DFT results

r2SCAN predicts that Li2AuSb in F-43m has a ρ of 7.85 g cm⁻³, an atomization energy per atom of 2.86 eV atom⁻¹ and a DOS at the Fermi level of 0.05 per eV per atom.

PBE gives ThOSe (thorium oxide selenide) in P213 a ρ of 8.42 g cm⁻³, an energy relative to the most stable decomposition products of 48 meV/atom and an atomization energy per atom of 6.87 eV atom⁻¹. Experiment gives ThOSe (PbFCl type, P4/nmm) a density of 9.61 g/cm³ (directly measured density).

r2SCAN gives GdYF6 in P21/m a ρ of 6.10 g cm⁻³, an energy relative to the most stable decomposition products of 1 meV/atom and an atomization energy per atom of 6.12 eV atom⁻¹.

r²SCAN+rVV10 gives K2S in P63/mmc a ρ of 2.21 g cm⁻³, an energy relative to the most stable decomposition products of 41 meV/atom and an atomization energy per atom of 2.87 eV atom⁻¹. Experiment gives K2S (Fm-3m) a density of 1.74 g/cm³ and a cohesive energy of 2.89 eV per atom (heats of formation).

PBE gives V7Be in Pm-3 a ρ of 5.85 g cm⁻³, an energy relative to the most stable decomposition products of 59 meV/atom, an atomization energy per atom of 5.16 eV atom⁻¹ and a DOS at the Fermi level of 1.53 per eV per atom.

PBE predicts that ScTi5Te2 in P-4m2 has a ρ of 6.11 g cm⁻³, an energy relative to the most stable decomposition products of 192 meV/atom, an atomization energy per atom of 4.72 eV atom⁻¹ and a DOS at the Fermi level of 1.69 per eV per atom.

r²SCAN+U predicts that RaCrO3 in P63/mmc has a ρ of 7.48 g cm⁻³ and a DOS at the Fermi level of 0.43 per eV per atom.

r²SCAN+U gives Mn3CrO8 in P1 a ρ of 4.73 g cm⁻³ and an energy relative to the most stable decomposition products of 29 meV/atom.

r2SCAN predicts that NbRe in Fd-3m has a ρ of 14.42 g cm⁻³, an energy relative to the most stable decomposition products of -46 meV/atom, an atomization energy per atom of 7.21 eV atom⁻¹ and a DOS at the Fermi level of 0.52 per eV per atom. In experiments on Nb0.5Re0.5 (alloy, σ, P42/mnm), the density is 14.4 g/cm³.

r2SCAN gives CsLiNpSe2S in Cmcm a ρ of 5.36 g cm⁻³ and an atomization energy per atom of 4.15 eV atom⁻¹.

r2SCAN gives AcSiO2N in P21 a ρ of 6.65 g cm⁻³, an energy relative to the most stable decomposition products of 46 meV/atom and an atomization energy per atom of 6.50 eV atom⁻¹.

PBEsol gives Ba2SrInO in P4/mmm a ρ of 5.40 g cm⁻³ and a DOS at the Fermi level of 0.74 per eV per atom.

r2SCAN predicts that K2OsTaO6 in P4/mmm has a ρ of 7.39 g cm⁻³, an energy relative to the most stable decomposition products of 16 meV/atom and an atomization energy per atom of 5.67 eV atom⁻¹.

r2SCAN gives Ru2WSi in Fm-3m (no spin) a ρ of 12.45 g cm⁻³, an atomization energy per atom of 6.32 eV atom⁻¹ and a DOS at the Fermi level of 2.202 per eV per atom.

r2SCAN predicts that LiScSiO4 in Pmn21 has a ρ of 3.02 g cm⁻³, an energy relative to the most stable decomposition products of 236 meV/atom and an atomization energy per atom of 6.08 eV atom⁻¹.

PBE gives Cs2Au2Se3 in C2/c a ρ of 5.68 g cm⁻³, an energy relative to the most stable decomposition products of 1 meV/atom and an atomization energy per atom of 2.89 eV atom⁻¹.

r2SCAN gives RhO(OH) (rhodium(III) oxide hydroxide) in P212121 (spin polarization neglected) a ρ of 6.89 g cm⁻³ and an atomization energy per atom of 4.38 eV atom⁻¹.

r²SCAN+rVV10 predicts that Li4Cu3Cr6Se12 in P1 has a ρ of 5.40 g cm⁻³, an energy relative to the most stable decomposition products of 99 meV/atom, an atomization energy per atom of 3.77 eV atom⁻¹ and a DOS at the Fermi level of 0.16 per eV per atom.

r2SCAN predicts that LiGaSi2O6 in C2/c has a ρ of 3.74 g cm⁻³, an energy relative to the most stable decomposition products of 13 meV/atom and an atomization energy per atom of 5.79 eV atom⁻¹.

PBE gives Li2Ta2Ir3Al in R3m a ρ of 13.84 g cm⁻³ and an atomization energy per atom of 6.22 eV atom⁻¹.

r2SCAN predicts that LuHf2O4(AsO4) in I-42m has a ρ of 8.98 g cm⁻³ and an atomization energy per atom of 6.70 eV atom⁻¹.

r2SCAN gives K3CuC4 in Pbam a ρ of 1.99 g cm⁻³, an energy relative to the most stable decomposition products of 245 meV/atom and an atomization energy per atom of 4.40 eV atom⁻¹.

r2SCAN predicts that K2CuAs in Cmcm has a ρ of 3.24 g cm⁻³, an energy relative to the most stable decomposition products of -25 meV/atom and an atomization energy per atom of 2.57 eV atom⁻¹.

r2SCAN gives Ir3Ge7 in Im-3m a ρ of 10.93 g cm⁻³, an energy relative to the most stable decomposition products of 10 meV/atom, an atomization energy per atom of 5.08 eV atom⁻¹ and a DOS at the Fermi level of 0.07 per eV per atom.